Computed values

crystal  space group  theory  enthalpy of mixing ΔH_mix from the F-43m end members SiC and SnC [meV per atom]
tetragonal SnSiC2  P-4m2, #115  SCAN  110.7